r2SCAN predicts that a CrB-type TiB(010) slab has a work function φ of 3.4 eV.